| crystal | symmetry | functional | remark | result | observed |
|---|---|---|---|---|---|
| CdCr2Se3S | #44 | HSE | - | computed smallest valence-to-conduction band separation at the same k-point 1.70 eV | - |
| Zr5NbFe4 | P4/mmm | r²SCAN | - | largest local spin moment inside an integration sphere 1.63 Bohr magnetons | - |
| Tl3CeY2Se6 | #12 | HSE | - | computed smallest valence-to-conduction band separation at the same k-point 2.30 eV | - |
| Mg5RhPt6 | Immm | r²SCAN | - | E_f -0.75 eV atom⁻¹ | - |
| MgZrCuAg | #216 | r²SCAN | - | real part ε1 of the complex permittivity for 633 nm light 0.59; imaginary part of the dielectric function at 633 nm 13 | - |
| SrPdPtAl5 | Imm2 | r²SCAN | - | CIE L* 78; CIELAB red-green coordinate a* 2; b* -3; C*ab 3 | - |
| ReO2Br2 | #139 | r²SCAN+rVV10 | - | Re–O nearest-neighbor distance 1.86 Å; Re–Br nearest-neighbor distance 2.47 Å | - |
| Ti2TaNb8 | #12 | r²SCAN | - | Fermi-level density of states g(EF) in the presence of SOC 1.43 per eV per atom; binding energy per atom relative to free atoms (SOC included) 6.12 eV atom⁻¹ | - |
| V4Co5As5 | #82 | r²SCAN | - | shear elastic modulus 86.7 GPa; modulus of elasticity 223 GPa; Poisson ratio (ν) 0.29; mass density 7.24 g/cc; modulus of hydrostatic compression 176 GPa; universal anisotropy index A^U 0.07 | - |
| Cu5(NH3)4(CN)6 | #14 | r²SCAN+rVV10 | - | C44 8.3 GPa; C55 18.5 GPa; C66 5.3 GPa; C15 7.1 GPa; C25 29.3 GPa; C35 12.6 GPa | - |
| MgIrSi | Pnma | r²SCAN | - | ε2 at 3 eV excluding the intraband (Drude) term 10; ε2 at 5 eV excluding the intraband (Drude) term 9.5 | - |
| Ca2Ni3PdAs4 | #115 | r²SCAN | - | ε2 at 0.5 eV excluding the intraband (Drude) term 57; ε2 at 0.75 eV excluding the intraband (Drude) term 56; ε2 at 1 eV excluding the intraband (Drude) term 34; ε2 at 1.25 eV excluding the intraband (Drude) term 30; ε2 at 1.5 eV excluding the intraband (Drude) term 17; ε2 at 2 eV excluding the intraband (Drude) term 9.5 | - |
| Sc2ZnS | #63 | r²SCAN | - | bulk modulus 92 GPa | - |
| CaAu2ZnAl | #119 | r²SCAN | - | C11 80.4 GPa; C12 75.9 GPa; C13 80.6 GPa; C33 129 GPa; C44 27.6 GPa; C66 23.0 GPa | - |
| Co2Se | #63 | r²SCAN+rVV10 | - | bandwidth of hyperbolic dispersion 0.00 eV; mean imaginary dielectric constant ε₂ due to interband transitions at wavelengths of 800 to 2500 nm 22 | - |
| RbNaReBr6 | #163 | HSE | - | computed smallest valence-to-conduction band separation at the same k-point 2.97 eV | - |
| FePd3 | I4/mmm | r²SCAN | - | net spin moment 1.10 μ_B/atom | FePd3 (Cu3Au type, Pm-3m): saturation moment per atom 1.09 μB (0 K, ordered state) |
| AgRh5S8 | #216 | r²SCAN | - | ε2 at 0.5 eV excluding the intraband (Drude) term 20; ε2 at 0.75 eV excluding the intraband (Drude) term 34; ε2 at 1 eV excluding the intraband (Drude) term 17; ε2 at 1.25 eV excluding the intraband (Drude) term 9.4; ε2 at 1.5 eV excluding the intraband (Drude) term 9.0; ε2 at 2 eV excluding the intraband (Drude) term 14 | - |
| La4SnAs2S | P2/m | r²SCAN+rVV10 | - | Fermi-level density of states 0.17 per eV per atom | - |
| MgPtCu4 | F-43m | r²SCAN | - | platinum 5d occupation number per atom 9.3; mean energy of the filled platinum 5d states measured from the Fermi level -2.99 eV; copper 3d occupation number per atom 9.8; mean energy of the filled copper 3d states measured from the Fermi level -3.05 eV | - |
| C7H7BrN2O | #2 | r²SCAN+rVV10 | - | zz component of the O electric-field-gradient tensor in its principal axis system -14.9 ×10²¹ V/m²; O-site field-gradient asymmetry parameter 0.08; modulus of the oxygen nuclear quadrupole coupling e²Qq/h 9.20 MHz; highest NQR transition frequency for O 2.76 MHz; zz component of the Br electric-field-gradient tensor in its principal axis system 4.79 ×10²¹ V/m²; Br-site field-gradient asymmetry parameter 0.60 | - |
| Ca2PdSnO6 | #14 | r²SCAN | - | computed energy band gap 1.35 eV | - |
| pyrochlore terbium ruthenate | - | HSE | 4f levels left out | computed smallest valence-to-conduction band separation at the same k-point 1.78 eV | - |
| Mg5Rh2Ir | #139 | r²SCAN | - | Fermi-level density of states g(EF) in the presence of SOC 0.36 per eV per atom; binding energy per atom relative to free atoms (SOC included) 3.54 eV atom⁻¹ | - |